Computed values

1. Ti + Se system (two neutral atoms in free space), lowest electronic state found, unrestricted calculation: scalar-relativistic Hartree-Fock (remark: unlike r2SCAN's) N$_{α}$ − N$_{β}$ at R = 0.9 Å 2, N$_{α}$ − N$_{β}$ at R = 1 Å 4
2. Al + Se system (two neutral atoms in free space), lowest electronic state found, unrestricted calculation: scalar-relativistic r²SCAN (remark: the basis may hold a barely bound electron too tightly) N$_{α}$ − N$_{β}$ at R = 0.6 Å 1
3. Al + Sn system (two neutral atoms in free space), lowest electronic state found, unrestricted calculation: scalar-relativistic r²SCAN (remark: the basis may hold a barely bound electron too tightly) N$_{α}$ − N$_{β}$ at R = 0.4 Å 1
4. F + Y system (two neutral atoms in free space), lowest electronic state found, unrestricted calculation: scalar-relativistic r²SCAN N$_{α}$ − N$_{β}$ at R = 0.15 Å 0.00, N$_{α}$ − N$_{β}$ at R = 0.2 Å 2, N$_{α}$ − N$_{β}$ at R = 0.25 Å 2, N$_{α}$ − N$_{β}$ at R = 0.8 Å 2, N$_{α}$ − N$_{β}$ at R = 0.9 Å 2, N$_{α}$ − N$_{β}$ at R = 1 Å 2
5. Nb + W system (two neutral atoms in free space), lowest electronic state found, unrestricted calculation: scalar-relativistic r²SCAN N$_{α}$ − N$_{β}$ at R = 0.35 Å 1, N$_{α}$ − N$_{β}$ at R = 0.4 Å 3, N$_{α}$ − N$_{β}$ at R = 0.45 Å 1, N$_{α}$ − N$_{β}$ at R = 0.5 Å 1, N$_{α}$ − N$_{β}$ at R = 0.6 Å 1, N$_{α}$ − N$_{β}$ at R = 0.7 Å 1
6. H + I system (two neutral atoms in free space), lowest electronic state found, unrestricted calculation: scalar-relativistic r²SCAN N$_{α}$ − N$_{β}$ at R = 0.25 Å 0.00, N$_{α}$ − N$_{β}$ at R = 0.3 Å 0.00, N$_{α}$ − N$_{β}$ at R = 0.35 Å 0.00, N$_{α}$ − N$_{β}$ at R = 0.4 Å 0.00, N$_{α}$ − N$_{β}$ at R = 0.45 Å 0.00, N$_{α}$ − N$_{β}$ at R = 0.5 Å 0.00
7. He + Os system (two neutral atoms in free space), lowest electronic state found, unrestricted calculation: scalar-relativistic PBE0 (remark: unlike r2SCAN's) N$_{α}$ − N$_{β}$ at R = 0.8 Å 2, N$_{α}$ − N$_{β}$ at R = 0.9 Å 2, N$_{α}$ − N$_{β}$ at R = 1 Å 2, N$_{α}$ − N$_{β}$ at R = 1.1 Å 2, N$_{α}$ − N$_{β}$ at R = 1.2 Å 2
8. Ni + Re system (two neutral atoms in free space), lowest electronic state found, unrestricted calculation: scalar-relativistic MP2 (remark: less sure, as one determinant describes the pair poorly; unlike r2SCAN's) N$_{α}$ − N$_{β}$ at R = 2 Å 3
9. As + Lu system (two neutral atoms in free space), lowest electronic state found, unrestricted calculation: scalar-relativistic PBE0 (remark: unlike r2SCAN's) N$_{α}$ − N$_{β}$ at R = 1.2 Å 0.00
10. S + Ca system (two neutral atoms in free space), lowest electronic state found, unrestricted calculation: scalar-relativistic MP2 (remark: unlike r2SCAN's) N$_{α}$ − N$_{β}$ at R = 0.7 Å 2, N$_{α}$ − N$_{β}$ at R = 0.8 Å 0.00, N$_{α}$ − N$_{β}$ at R = 1.1 Å 0.00
11. an isolated pair of neutral Si and Co atoms, lowest electronic state found, spin-unrestricted: scalar-relativistic r²SCAN (remark: spin-contaminated, so the true ground state's may differ) N$_{α}$ − N$_{β}$ at R = 1.8 Å 1, N$_{α}$ − N$_{β}$ at R = 2 Å 1
12. an isolated pair of neutral Se and Br atoms, lowest electronic state found, spin-unrestricted: scalar-relativistic r²SCAN N$_{α}$ − N$_{β}$ at R = 2.2 Å 1